| crystal | symmetry | theory | energy of formation [eV per atom] | experiment |
|---|---|---|---|---|
| cubic LiNO3Sc3 | Pm-3m | DFT-PBEsol | -2.89 | - |
| rhombohedral CrF10Kr2 | R-3m | r2SCANh | -1.08 | - |
| GeO2 | C2/c | B3LYP | -1.68 | GeO2 (hexagonal, P3121): formation enthalpy = -132.6 kcal/mol |
| monoclinic AsCd4P3 | P2_1 | r2SCAN+rVV10 | -0.13 | - |
| tetragonal CdSnTe4Zn | I-4 | DFT-r2SCAN | -0.40 | - |
| rhombohedral Al2Be2O7Sr2 | R-3m | r2SCAN+rVV10 | -3.12 | - |
| SrAlGeO3(BO3) | P-3 | PBE0 | -2.62 | - |
| triclinic Au3Pt9Sb16Y3Zr9 | P1 | DFT-r2SCAN | -0.89 | - |
| tetragonal CoS5Zn4 | I-4 | DFT-r2SCAN | -0.87 | - |
| SrLa2C6 | R-3m | DFT-r2SCAN | -0.14 | - |
| LaB3O6 | Pca21 | DFT-HSE06 | -2.88 | - |
| hexagonal Ge2Ir2LiSn | P6_3/mmc | DFT-r2SCAN | -0.37 | - |
| Fe2CoRh | P4/mmm | DFT-r2SCAN | -0.19 | - |
| rhombohedral Nb4O5Ti | R-3m | DFT-PBEsol | -2.23 | - |
| FePd | P4/mmm | DFT-r2SCAN | -0.12 | - |
| monoclinic S4Sc4Se | C2/m | DFT-r2SCAN | -2.12 | - |
| orthorhombic Be2CuNi2Y | Cmmm | DFT-PBEsol | -0.38 | - |
| monoclinic Cu2LiO3 | C2/m | DFT-r2SCAN | -1.08 | - |
| HgTiSe2 | P-3m1 | r2SCAN+rVV10 | -0.94 | - |
| Ge2IrO6 | P42/mnm | DFT-r2SCAN | -1.48 | - |
| tetragonal As2S3Tm3 | I4/mmm | DFT-r2SCAN | -1.93 | - |
| Hf4Zr6Co9AuSn2Bi8 | P-4 | DFT-r2SCAN | -0.40 | - |
| trigonal As2CuLaZn | P3m1 | DFT-r2SCAN | -0.85 | - |
| MgAgAs-type ErNiSb | - | DFT-r2SCAN | -1.02 | - |
| trigonal C2NbZr | P-3m1 | DFT-r2SCAN | -0.82 | - |
| monoclinic barium monoferrite | P2_1/c | r2SCAN+U | -2.16 | - |
| orthorhombic FNb2O5Sn | Pmm2 | DFT-r2SCAN | -2.49 | - |
| hexagonal CaCuP | P6_3/mmc | r2SCAN+rVV10 | -1.00 | - |
| rhombohedral H2LiPd | R-3m | DFT-r2SCAN | -0.28 | - |
| orthorhombic KLiO | Cmce | DFT-r2SCAN | -1.57 | - |
| Pb4MgSe5 | I4/m | r2SCAN+rVV10 | -0.79 | - |
| monoclinic Co2NiTe4 | C2/m | DFT-r2SCAN | -0.12 | - |